Simulation summary

- BaPtZnGa₂ (I4̄m2): PET-MAD-S 1.6 (machine-learned potential) C44 19.48 GPa, polycrystalline Poisson's ratio ν (Hill average) 0.322, longitudinal wave speed c_L in a polycrystal 2.973 km s⁻¹, v_t (polycrystal) 1.522 km s⁻¹, Θ_D (elastic) 182.0 K
- ZrTi₂CuCd₂ (I4/mmm): MACE-MPA-0 (machine-learned potential) C44 61.60 GPa, polycrystalline Poisson's ratio ν (Hill average) 0.341, longitudinal wave speed c_L in a polycrystal 4.368 km s⁻¹, v_t (polycrystal) 2.144 km s⁻¹, Θ_D (elastic) 271.9 K
- ordered InP₀.₈Sb₀.₂ (I4̄m2): DFT-PBEsol C44 36.37 GPa, polycrystalline Poisson's ratio ν (Hill average) 0.298, Vickers hardness predicted by an empirical model 4.255 GPa, longitudinal wave speed c_L in a polycrystal 4.413 km s⁻¹, v_t (polycrystal) 2.367 km s⁻¹, Θ_D (elastic) 262.1 K
- EuY₂O₄I (P4/mmm): DFT (r2SCAN) C44 2.74 GPa, highest spin moment of any atom 6.073 μ_B, polycrystalline Poisson's ratio ν (Hill average) 0.343
- Hf₂SnN MAX phase (P6₃/mmc): MACE-MPA-0 (machine-learned potential) C44 90.34 GPa, polycrystalline Poisson's ratio ν (Hill average) 0.305, longitudinal wave speed c_L in a polycrystal 4.522 km s⁻¹, v_t (polycrystal) 2.395 km s⁻¹, Θ_D (elastic) 311.3 K
- CaLaNi₂As₂ (P3̄m1): SevenNet-0 (machine-learned potential) C44 24.57 GPa, polycrystalline Poisson's ratio ν (Hill average) 0.350, longitudinal wave speed c_L in a polycrystal 4.231 km s⁻¹, v_t (polycrystal) 2.032 km s⁻¹, Θ_D (elastic) 250.0 K
- Pd₃Ag₃Sn₂ (P6̄m2): SevenNet-l3i5 (machine-learned potential) C44 19.09 GPa, polycrystalline Poisson's ratio ν (Hill average) 0.397, longitudinal wave speed c_L in a polycrystal 3.769 km s⁻¹, v_t (polycrystal) 1.556 km s⁻¹, Θ_D (elastic) 201.3 K
- hexagonal La₂O₃: PET-OMAD-S (machine-learned potential) (remark: doubtful: it relaxed to a cell whose proportions differ from the given one's by over 8%) C44 79.30 GPa, polycrystalline Poisson's ratio ν (Hill average) 0.238, longitudinal wave speed c_L in a polycrystal 6.327 km s⁻¹, v_t (polycrystal) 3.707 km s⁻¹, Θ_D (elastic) 487.3 K [lab value: Debye temperature 433 K]
- Pb₂Ge₂S₃Se (R3̄m): PET-OMAD-S (machine-learned potential) C44 51.34 GPa, polycrystalline Poisson's ratio ν (Hill average) 0.288, longitudinal wave speed c_L in a polycrystal 3.834 km s⁻¹, v_t (polycrystal) 2.093 km s⁻¹, Θ_D (elastic) 244.9 K
- MgYScHfO₆ (R3): SevenNet-0 (machine-learned potential) C44 66.78 GPa, Γ-point frequency of the computational cell's topmost phonon branch 633.2 1/cm, E_mix (ref. MgY₂HfO₆ and MgSc₂HfO₆, both R3) 15.38 meV per atom, polycrystalline Poisson's ratio ν (Hill average) 0.302, longitudinal wave speed c_L in a polycrystal 6.307 km s⁻¹, v_t (polycrystal) 3.357 km s⁻¹
- VNb₅N₆ (P6̄2m): PET-OMat-S (machine-learned potential) C44 169.4 GPa, polycrystalline Poisson's ratio ν (Hill average) 0.277, longitudinal wave speed c_L in a polycrystal 8.351 km s⁻¹, v_t (polycrystal) 4.641 km s⁻¹, Θ_D (elastic) 701.2 K
- Ta₄Au (I4/m): EAM (force field) (remark: doubtful: it relaxed to a cell whose proportions differ from the given one's by over 8%) C44 71.84 GPa, polycrystalline Poisson's ratio ν (Hill average) 0.347, longitudinal wave speed c_L in a polycrystal 3.803 km s⁻¹, v_t (polycrystal) 1.841 km s⁻¹, Θ_D (elastic) 233.6 K
- YScAg (I4mm): SevenNet-l3i5 (machine-learned potential) C44 24.47 GPa, polycrystalline Poisson's ratio ν (Hill average) 0.318, longitudinal wave speed c_L in a polycrystal 3.525 km s⁻¹, v_t (polycrystal) 1.821 km s⁻¹, Θ_D (elastic) 208.5 K
- Ti₄GaSiN₂ (P6̄m2): PET-OMat-S (machine-learned potential) C44 128.4 GPa, polycrystalline Poisson's ratio ν (Hill average) 0.239, longitudinal wave speed c_L in a polycrystal 7.603 km s⁻¹, v_t (polycrystal) 4.451 km s⁻¹, Θ_D (elastic) 628.3 K
- VNi (P4/mmm): PET-OMat-S (machine-learned potential) C44 124.1 GPa, polycrystalline Poisson's ratio ν (Hill average) 0.304, longitudinal wave speed c_L in a polycrystal 6.347 km s⁻¹, v_t (polycrystal) 3.365 km s⁻¹, Θ_D (elastic) 491.0 K
- Nb4Ir4Ga2BiSb (I-4): MACE-MPA-0 (machine-learned potential) C44 67.82 GPa, polycrystalline Poisson's ratio ν (Hill average) 0.329, longitudinal wave speed c_L in a polycrystal 4.638 km s⁻¹, v_t (polycrystal) 2.344 km s⁻¹, Θ_D (elastic) 288.9 K
- HfRuVSi₂ (I4̄m2): HISS (remark: doubtful) C44 105.8 GPa, polycrystalline Poisson's ratio ν (Hill average) 0.301, longitudinal wave speed c_L in a polycrystal 6.056 km s⁻¹, v_t (polycrystal) 3.233 km s⁻¹, Θ_D (elastic) 434.2 K
- ScZr₂N₃ (P3̄m1): DFT-PBEsol C44 184.9 GPa, isotropically averaged Drude plasma energy 6.737 eV, intraband plasma frequency ω_p (E ∥ ab) 7.210 eV, intraband plasma energy for polarisation parallel to the c axis 5.676 eV, orientation-averaged ρλ product 9.575 10⁻¹⁶ Ω m², ab-plane ρ × λ 8.403 10⁻¹⁶ Ω m²
- Sr₂SeF₂ (I4/mmm): PET-MAD-S 1.6+D3(BJ) (machine-learned potential) C44 21.80 GPa, polycrystalline Poisson's ratio ν (Hill average) 0.257, longitudinal wave speed c_L in a polycrystal 4.512 km s⁻¹, v_t (polycrystal) 2.579 km s⁻¹, Θ_D (elastic) 312.0 K
- La₂SbTe (P4/mmm): PET-OMat-S (machine-learned potential) C44 13.32 GPa, polycrystalline Poisson's ratio ν (Hill average) 0.296, longitudinal wave speed c_L in a polycrystal 3.748 km s⁻¹, v_t (polycrystal) 2.019 km s⁻¹, Θ_D (elastic) 206.1 K
- SrRhGe3 (I4mm): PET-OMat-S (machine-learned potential) C44 32.27 GPa, polycrystalline Poisson's ratio ν (Hill average) 0.342, longitudinal wave speed c_L in a polycrystal 4.170 km s⁻¹, v_t (polycrystal) 2.043 km s⁻¹, Θ_D (elastic) 249.0 K
- BaLaZn₂Ga₂ (P3̄m1): SevenNet-l3i5 (machine-learned potential) C44 9.91 GPa, polycrystalline Poisson's ratio ν (Hill average) 0.348, longitudinal wave speed c_L in a polycrystal 3.274 km s⁻¹, v_t (polycrystal) 1.581 km s⁻¹, Θ_D (elastic) 177.5 K
- Rb₂HgSnTe₄ (I4̄2m): PET-OMAD-S (machine-learned potential) C44 6.16 GPa, polycrystalline Poisson's ratio ν (Hill average) 0.272, longitudinal wave speed c_L in a polycrystal 2.157 km s⁻¹, v_t (polycrystal) 1.207 km s⁻¹, Θ_D (elastic) 122.3 K
- NaLaOsH₆ (F4̄3m): PBEsol+D3(BJ) C44 37.19 GPa, polycrystalline Poisson's ratio ν (Hill average) 0.270, longitudinal wave speed c_L in a polycrystal 4.295 km s⁻¹, v_t (polycrystal) 2.411 km s⁻¹, Θ_D (elastic) 368.1 K